rhodium silicide (RhSi) (Pnma), dissolved Re, rich limits set by the pure elements or spontaneous vacancies, ignoring other compounds by optB86b-vdW on r2SCAN geometries (remark: the same calculation in r2SCAN missed its lab check) -> activation energy for Rh-vacancy-mediated diffusion at equilibrium under Rh-rich conditions, referenced to the most stable site 5.39 eV, Q (V_Rh mechanism, equilibrium, Si-rich, from the most stable site) 3.82 eV
gaseous Ta(CH3)2Cl2I by ωB97X-D3(BJ) -> dipole moment μ 1.09 D
hexagonal La₂O₃ (P-3m1), hafnium-yttrium pair (Hf_La–Y_La), charge 0, spin 1/2, about C1 symmetry, nucleus: La with 7 O at 2.37 to 3.11 Å, 3.62 Å from the atom with the most spin by HSE06 (remark: the isotropic part lacks core polarization) -> principal ¹³⁹La hyperfine coupling of smallest magnitude 43.9 MHz, principal ¹³⁹La hyperfine coupling of second-largest magnitude 44.6 MHz, largest-magnitude principal value of the HFC tensor A(¹³⁹La) 67.2 MHz
zinc-blende InP (F-43m), B on In's site next to interstitial H, charge -1, C3v symmetry, local vibrational mode: the 4th highest of 7 found about its light atoms by r2SCAN (remark: the defect has a further local mode, which wasn't calculated) -> harmonic frequency ω 415 cm⁻¹, harmonic frequency with the defect's H replaced by D 405 cm⁻¹, harmonic vibrational frequency with the defect's ¹¹B replaced by ¹⁰B 429 cm⁻¹
SiOₓ glass (x = 1.75, simulated as Si₄₀O₇₀), reaction Si-Si + HBr → Si-Br + H-Si of one molecule with one Si-Si bond, mean over 3 typical bonds by rev-vdW-DF2 on r2SCAN+rVV10 geometries (remark: barely checked against measurements; the glass is a bond-switching model; probably about 0.2 eV too low, to judge by coupled cluster on molecules; many such bonds gave no path) -> ETS (vs. free gas + empty glass) 2.15 eV, transition-state energy above the molecule's lowest state beside the bond 1.49 eV
bare Si(100) p(2×2) surface with tilted dimers, C atom (bonded to 3 H and C; one of 4 alike) of intact adsorbed SiH2(NEt2)2, coverage 0.42 per nm² by r2SCAN ΔSCF on r2SCAN+rVV10 geometries (remark: its lab check passed, but had no case like this; partly dissociated, with a bond stretched by over 18%; at best metastable, as a reacted form is lower) -> C 1s binding energy (referenced to the vacuum level of the adsorbate-free surface, calibrated to one measured line) 290.09 eV
a single Pt adatom at an A step (with a square microfacet) of Zr(0001) by transition-state theory on PBEsol (remark: the same calculation in r2SCAN+rVV10 missed its lab check on barriers) -> step-edge diffusion hop rate per path along the lower side of the step at 25 °C 5500 s⁻¹, step-edge diffusion hop rate per path along the lower side of the step at 100 °C 300000 s⁻¹, step-edge diffusion hop rate per path along the lower side of the step at 250 °C 2.8e+07 s⁻¹, step-edge diffusion hop rate per path along the lower side of the step at 400 °C 3.5e+08 s⁻¹
hydrolytic cleavage of the indium–phosphorus bond of the InP model compound In(OH)₂(H₂O)-PH₂ by H₃O⁺ in aqueous acid, no further explicit waters, etchant at 1 mol/L, hydrolysis by PBE0-D3(BJ)/SMD//B3LYP-D4 (remark: this method missed its lab check; the change with temperature is unreliable; the metal has fewer neighbors than in many solids, so may react far more easily than its film; the metal may hold too few waters; with so few waters the barrier may be far off; ωB97M-V's barriers on metals are below measured ones) -> base-10 logarithm of the per-bond Eyring rate in s⁻¹ at 80 °C and an etchant concentration of 1 mol L⁻¹ -1.7, base-10 logarithm of the per-bond Eyring rate in s⁻¹ at 160 °C and an etchant concentration of 1 mol L⁻¹ 0.7
O/Mo(110) (2×1), θ = 0.5 ML, threefold-hollow adsorption, one impact of a neutral 25 eV Xe atom, incident along the normal, aimed at a point 0.1 Å from the highest Mo atom, on a line that passes 1.77 Å from O 1.1 Å above the top and 1.78 Å from O 1.1 Å above the top, slab at 0 K, depths below the host's highest atom, negative above it by r2SCAN molecular dynamics (remark: one trajectory, not a mean) -> potential energy change at 73.3 fs 10.75 eV, potential energy change at 115.2 fs 15.52 eV, potential energy change at 199.2 fs 14.43 eV, potential energy change at 282.2 fs 8.20 eV, potential energy change at 360.2 fs 9.85 eV, potential energy change at 444.2 fs 10.13 eV
wurtzite GaN, boron-tin pair (B_Ga–Sn_Ga), charge +1, C1 symmetry, local vibrational mode: the 2nd highest of 7 by PBEsol at r2SCAN's lattice (remark: may lie within the host's longitudinal optical band) -> harmonic frequency ω 746 cm⁻¹
a Ge dangling bond (backed by three O) with added H near the interface of GeO2 on Ge(110), 2.0 Å into the amorphous GeO2 from interface 2 by HISS (remark: one site in one model; a lower structure may be missing; not checked against measurements) -> passivation reaction energy referenced to molecular H₂ (EF at Ge mid-gap, negative = exothermic) -1.33 eV
amorphous indium-gallium oxide (1:5 In:Ga), O atom (of a hydroxyl; neighbours Ga at 1.83 Å (which has 4 O); H at 0.983 Å; 0.98 Å from the defect) at interstitial H (charge -1; as a hydroxyl; nearest metals Ga at 2.3 Å, Ga at 2.5 Å, Ga at 2.6 Å, Ga at 2.7 Å and Ga at 2.7 Å) by r2SCAN (remark: not checked against measurements; a learned potential made the glass; metals trap two of the electrons, and in HSE06 such forms are almost never as stable as charge +1; includes a lasting rearrangement of the glass; without the cell's charged background, about 0.2 eV higher per unit of positive charge; with the core hole its sign may differ) -> O 1s binding energy shift in the initial-state approximation, relative to the O mean in the pristine film -0.23 eV, initial-state contribution to the O 1s binding energy shift, referenced to the same atom with no defect present -0.17 eV
(0001)-oriented ruthenium with 1.3 × 10¹⁴ oxygen atoms/cm² added to its bare surface, recoil ejection of Ru from the surface, kick along the outward normal to the Ru atom, which has 9 Ru-Ru and 1 Ru-O bonds to the surface and lies 1.09 Å below the highest atom, 0.76 nm² cell at 0 K by r2SCAN molecular dynamics (remark: not checked against measurements) -> residual outward Ek of escaped Ru (est., E_recoil = 9.393 eV) 0.39 eV, residual outward Ek of escaped Ru (est., E_recoil = 12.03 eV) 3.16 eV
α-cristobalite SiO2(101) with 4.9 single silanols per nm², band of the bend of OH bonded to Si (mixed with the Si-O stretch of OH bonded to Si; motion of the slab's own bonds; the lower in wavenumber of 2 such; one mode per cell) at the reacting site before the step O-SiMe3* + WF6 → O-WF5* + SiMe3F (earlier: SiMe3(NMe2) binds at O-H and loses NMe2 as HNMe2), 1.6 nm² cell by rev-vdW-DF2 (remark: not checked against measurements) -> IR band intensity per simulation cell (electric field along the surface normal) 0.2 km/mol
transition state of the gas-phase protolysis Pt(CH3)3Cp + HI → Pt(CH3)2CpI + CH4, singlet path, step 2 of 2 by ωB97X-D3(BJ) -> distance between the Pt and C atoms whose bond is broken in the reaction 2.59 Å, bond order (Mayer) of the Pt–C bond broken on going from reactants to products 0.32, distance between the H and I atoms whose bond is broken in the reaction 2.74 Å, bond order (Mayer) of the H–I bond broken on going from reactants to products 0.12, Pt–I distance (bond formed in the reaction) 3.64 Å, Mayer bond order of the new Pt–I bond made by the reaction 0.23
Ca-doped monoclinic HfO₂ (P21/c) with Ca on 6.25% of cation sites and charge-compensating vacancies on 3.12% of O sites, clamped to the polar phase's (001) plane at -2% biaxial strain, in its own lowest orientation, one quasi-random Hf30Ca2O62 cell by HSE06 on r2SCAN+rVV10 geometries (remark: not checked against measurements) -> relative energy (polar Pca2_1 film = 0) -31.3 meV per formula unit
sellaite (MgF₂), lead substituting for magnesium (Pb_Mg) by DD-RSH-CAM (remark: a charge may not be stable) -> zero-phonon line for electron capture in charge state +1 8.19 eV, lattice relaxation energy for electron capture by the +1 charge state 2.17 eV, average vibrational quantum for electron capture by a centre of charge +1 67 meV, Huang–Rhys factor (lower bound) for electron capture in the +1 charge state 32.5, configuration-coordinate crossing-point barrier for electron capture by the +1 charge state 4.17 eV, photoluminescence peak energy for radiative recombination of a conduction-band electron with the defect in charge state +1 6.02 eV
gas-phase dissociation CoCp(SMe2) → Co(SMe2) + Cp by PBE0-D3(BJ)//ωB97X-D3(BJ) (remark: not checked against measurements; a ground state's spin is unsure) -> bond dissociation energy (BDE) at 0 K 3.67 eV
amorphous indium gallium zinc oxide with an atomic ratio of In:Ga:Zn = 3:1:1, O atom (neighbours In at 2.04 Å (which has 4 O), In at 2.12 Å (5 O), In at 2.15 Å (5 O); 2.58 Å from the defect) at an O vacancy (charge +2; the missing O was bonded to 3 In; nearest metals In at 2.4 Å, In at 2.5 Å, In at 3.0 Å, Zn at 3.1 Å and In at 3.2 Å) by r2SCAN (remark: not checked against measurements; a learned potential made the glass; without the cell's charged background, about 0.2 eV higher per unit of positive charge; with the core hole its sign may differ) -> O 1s binding energy shift in the initial-state approximation, relative to the O mean in the pristine film 0.39 eV, initial-state contribution to the O 1s binding energy shift, referenced to the same atom with no defect present 0.62 eV
HfZrO4 (Pc), Sc on Hf's site next to Ta on Hf's site, polar orthorhombic phase, Hf and Zr in alternate (001) planes, charge +1, spin 1/2, about C1 symmetry, nucleus: O with 2 Zr at 2.04 to 2.15 Å and 1 Hf at 2.15 Å, 2.76 Å from the atom with the most spin by HSE06 -> p-projected spin magnetization within the atom's PAW sphere 0.022 electrons
uncovered, distorted (100) face of TaN in its cubic phase, Cl atom (in Cl2Ga; bonded to Ga, and to Ta of the surface; one of 2 alike) of reacted GaCl3 (split into Cl2Ga (on Ta) and Cl (on Ta)), coverage 0.65 per nm² by r2SCAN+rVV10 (remark: the thin slab distorts; the surface is metastable, as it has a lower form; other products may be lower) -> bonded Cl–Ga distance 2.58 Å, Cl–Ta(surf) bond length 2.52 Å, height above the topmost non-hydrogen atom of the adsorbate-free surface 1.9 Å
am-In₂O₃, O atom (bonded to 3 In; 3.21 Å from the defect) at an O vacancy holding one H (charge +1; as H on metal; the missing O was bonded to 4 In; nearest metals In at 2.1 Å, In at 2.1 Å, In at 2.4 Å, In at 2.5 Å and In at 3.5 Å) by HSE06 on r2SCAN geometries (remark: such values missed their lab check; a learned potential made the glass) -> ¹⁷O quadrupolar coupling constant C_Q 6.12 MHz
16-formula-unit rock-salt MgO cell with 2 Ga on the Mg sublattice and 1 empty Mg site, lowest arrangement found, stress-free, space group I4/mmm, pseudocubic axes a ≤ b ≤ c by r2SCAN+rVV10 (remark: not checked against measurements) -> cell parameter a 4.180 Å, b lattice parameter 4.180 Å, c lattice parameter 4.192 Å, cell volume divided by the number of formula units 18.31 Å³
Ir(acac)(CO)₂* = Ir(CO)₂* + acac* on Ir(211) (O precoverage 7.7 nm⁻²), 1.82 nm² cell, acac: acetylacetonate by RPBE//rev-vdW-DF2 (remark: an adsorbed state may be short-lived; it may split as it lands; the reactant is unbound in this method, so this means little) -> activation barrier relative to the adsorbed reactant 0.58 eV
corundum (Al₂O₃), yttrium-zirconium pair (Y_Al–Zr_Al), charge -1, spin 1, about C1 symmetry, nucleus: Zr with 6 O at 2.09 to 2.22 Å, part of the defect and with the most spin by PBEsol on HSE06 geometries (remark: not checked against measurements; the sign means little, as η is near 1) -> quadrupolar coupling constant of ⁹¹Zr -28.1 MHz
amorphous indium-zinc oxide (1:3 In:Zn), O atom (bonded to 2 In and 2 Zn; 3.89 Å from the defect) at an O vacancy holding two H (charge +2; as one H on metal and a hydroxyl; the missing O was bonded to 3 In and 1 Zn; nearest metals Zn at 1.7 Å, In at 2.0 Å, In at 2.6 Å, In at 3.0 Å and In at 3.6 Å) by LAK on r2SCAN geometries (remark: such values missed their lab check; a learned potential made the glass) -> ¹⁷O quadrupolar coupling constant C_Q 1.75 MHz
a-Al₂O₃ on a-InGaZn₄O₇, O vacancy with added F (charge +1; 1.0 Å into the amorphous InGaZn4O7 from the interface; nearest its centre are F at 0.0 Å, In at 2.1 Å and In at 2.1 Å) in a stack by PBEsol on HSE06 geometries (remark: atoms' shifts narrowly missed their lab check; one small model of the interface; includes a wider rearrangement of the stack) -> defect-induced initial-state ΔEB(O 1s) for one atom at a distance of 3.6 Å from the defect center 0.05 eV, defect-induced initial-state ΔEB(Al 2p) for one atom at a distance of 3.6 Å from the defect center -0.16 eV, defect-induced initial-state ΔEB(O 1s) for one atom at a distance of 3.7 Å from the defect center 0.15 eV
gaseous CF2BrCF2Br, name: 1,2-dibromotetrafluoroethane by binary-encounter-Bethe (BEB) theory on Hartree-Fock orbitals with an ωB97M-V threshold (remark: this method missed its lab check) -> peak electron-impact TICS 13.0 Å²
α-MoO₃(010) (initially bare) after replacement of 5.4 O/nm² with 2 Cl per O, 1.29 nm² cell by r2SCAN+rVV10 (remark: a rebuilt layer, which a real surface needn't reach; the slab may be too thin) -> mean Bader charge of added Cl bonded to 1 Mo -0.44 e, d(Cl-Mo), mean for added Cl bonded to 1 Mo 2.293 Å
wurtzite BeO (P6₃mc), potassium substituting for beryllium (K_Be) by HSE06 (remark: the host's gap may be too narrow; not checked against measurements) -> (+1/0) level relative to the valence band maximum 0.95 eV, (+1/0) level's depth below the conduction band minimum 8.62 eV, (0/-1) level relative to the valence band maximum 1.61 eV, (0/-1) level's depth below the conduction band minimum 7.95 eV
amorphous indium gallium zinc oxide with an atomic ratio of In:Ga:Zn = 2:3:1, Ga atom (bonded to 4 O; 3.78 Å from the defect) at interstitial H (charge -1; as H on metal; nearest metals In at 1.9 Å, In at 2.0 Å, Ga at 2.7 Å, In at 3.1 Å and Zn at 3.2 Å) by r2SCAN (remark: such values missed their lab check; a learned potential made the glass; usually not the lowest form at this charge; includes a lasting rearrangement of the glass; the sign means little, as η is near 1) -> quadrupole interaction constant C_Q of the ⁷¹Ga nucleus -14.3 MHz, electric field gradient asymmetry parameter 0.92
TiO₂-ended tetragonal SrTiO₃(001) after HF adsorption at 14.9 per nm² on the bare surface, removal of one surface atom as SrF2(g), 1.21 nm² cell by RPBE//r2SCAN+rVV10 (remark: not checked against measurements; a rebuilt layer, which a real surface needn't reach; an upper bound) -> ΔE_removal at the most favorable site found, with any ligands drawn from the surface 3.61 eV